Calculated properties

We ran rVV10 on CrAlSe3 (space group P21/m) (remark: doubtful) and found that its harmonic mean of the directional hole effective masses is 0.953 mₑ. We ran r²SCAN+rVV10 on CrPS3Te (space group C2/m) and found that its formation enthalpy is -0.54 eV/atom. We ran HSE06 on a sheet of TiMoSeTe3 (space group C2/m) (2 layers) and found that its calculated energy band gap is 0.00 eV. When ordered Mg0.4Zn0.6Te (100) (space group I-4m2) (8.8 Å thin film) is calculated with r2SCAN, the calculated energy band gap is 2.45 eV. When Ta_W in WAl5 (space group P6322) (1 in every 6 substituted) is calculated with r2SCAN, the near-Fermi-level density of states (DOS, window half-width ≈ 0.4 eV) is 0.172 states/eV per atom. We ran r2SCAN on a neutral Ge-on-Al antisite in Co2Al2Ge (space group P-3m1) (30-atom cell, from the pure elements) and found that its ΔEf is 0.34 eV. We ran PBEsol on Rh3CuGa4 (100) (space group I4/mmm) (6.0 Å thin film) and found that its work function is 4.72 eV. We ran r²SCAN+SOC on V_Ag (q = 0) (site 2 of 3) in Au6Ag5Ge (space group Immm) (36-site supercell, all Δμ = 0 relative to the elemental phases) (remark: doubtful: it includes the strain energy of another functional's geometry) and found that its ΔEf is 0.49 eV. We ran HSE06 on In_Mg in MgSn2 (space group P-62m) (1 in every 12 substituted) and found that its near-Fermi-level density of states (DOS, window half-width ≈ 0.4 eV) is 0.434 states/eV per atom. Experiment gives bulk MgTiO3 (geikielite, R-3) a band gap of 3.7 eV. When the (100) surface of MgTiO3 (magnesium titanate) (space group P-1) (10.0 Å thin film) is calculated with r2SCAN, the calculated energy band gap is 4.01 eV. When MgTl2ZnF6 (space group P4/mmm) is calculated with DD-PBE0, the calculated largest gap near EF is 6.134 eV and the calculated electronic gap between occupied and empty levels is 6.134 eV. When Ir2Pd3 (space group R-3m) is calculated with MGGAC, the near-Fermi-level density of states (DOS, window half-width ≈ 0.2 eV) is 1.234 states/eV per atom. When Mg2GeSe4 (101) (space group I-42m) (15.7 Å thin film) is calculated with PBEsol, the ionisation energy is 6.19 eV. When Cu3AgSn2S4Se2 (space group P1) is calculated with HSE06, the calculated energy band gap is 0.66 eV. When MgV2O2F8 (space group C2/m) is calculated with MACE-MPA-0+D3(BJ) (machine-learned potential), the cell volume per atom is 15.5 Å3/atom. When YPo (space group Fm-3m) is calculated with HISS, the near-Fermi-level density of states (DOS, window half-width ≈ 0.2 eV) is 0.571 states/eV per atom and the ⟨vF⟩ is 8.140 10⁵ m/s. We ran r2SCAN on V_Nb (q = 0) in ZrNbSi2As2 (space group P4mm) (simulation box of 24 atoms) and found that its average outward displacement of the defect's nearest neighbors is -0.007 Å and its largest displacement magnitude among host-lattice atoms is 0.240 Å. We ran SevenNet-l3i5 (machine-learned potential) on Fe_Cr in Ta3CrC4 (space group P4/mmm) (1 in every 4 substituted) and found that its substitution energy E_sub is 0.97 eV. We ran PBEsol on the (11-20) surface of Ti2Ir3Sn2 (space group R3m) (4.4 Å film) and found that its work function is 4.22 eV. When Ca2AlCrF10 (space group P-1) is calculated with PBEsol, the calculated energy band gap is 1.75 eV. We ran r2SCAN on the (111) surface of Ti2Co6B (space group Fm-3m) (12.5 Å film) (remark: doubtful) and found that its work function is 5.26 eV. We ran PBEsol+DMFT on Fe2RhAu (100) (space group I4/mmm) (3.8 Å thin film) and found that its calculated energy band gap is 0.00 eV. We ran PBEsol on Ni3Cu2 (10-11) (space group R-3m) (4.3 Å thin film) and found that its work function is 4.81 eV. In experiments on bulk InP (F-43m), the band gap is 1.35 eV (300 K). When the (110) surface of zinc-blende InP (space group F-43m) (18.7 Å film) is calculated with HSE12s, the calculated smallest valence-to-conduction band gap at the same k-point is 1.693 eV. We ran HSE06 on Fe_Cr in CrAl3 (space group I4/mmm) (1 in every 8 substituted) and found that its near-Fermi-level density of states (DOS, window half-width ≈ 0.4 eV) is 0.207 states/eV per atom, its spin polarization near EF is -4.02 %, its net spin magnetization integrated over the cell is 0.176 Bohr magnetons and its largest atomic spin magnetic moment is 3.538 Bohr magnetons. We ran WC on Sr2Ni3 (space group P-3m1) and found that its calculated energy band gap is 0.00 eV. We ran HSE06 on Fe_Rh (next to 12 Rh) in TaRh7 (space group Fm-3m) (1 in every 28 substituted) (remark: doubtful: it includes the strain energy of another functional's geometry) and found that its substitution energy E_sub is -1.30 eV. We ran rev-vdW-DF2 on AgSn2InTe4 (space group P2/m) and found that its near-Fermi-level density of states (DOS, window half-width ≈ 0.4 eV) is 0.379 states/eV per atom. We ran EV93 on V_Ru (q = 0) in RuPt2CuAl2 (space group P-4m2) (simulation box of 24 atoms) and found that its near-Fermi-level density of states (DOS, window half-width ≈ 0.4 eV) is 0.711 states/eV per atom. We ran PBEsol+D3(BJ) on ordered Si0.5Ge0.5O2 (010) (space group Cmmm) (6.1 Å thin film) (remark: doubtful: it includes the strain energy of another functional's geometry) and found that its specific surface energy is 1.34 J m⁻². We ran PBEsol on Ti_Pd (11-fold site) in Pd2Ge (space group P31m) (1 in every 18 substituted) and found that its substitution energy E_sub is 0.08 eV. When S_P (next to 2 Ga and 2 In) in In3Ga5P2Sb6 (space group Pmm2) (1 in every 4 substituted) is calculated with HSE06 (remark: doubtful: it includes the strain energy of another functional's geometry), the substitution energy E_sub is 0.07 eV.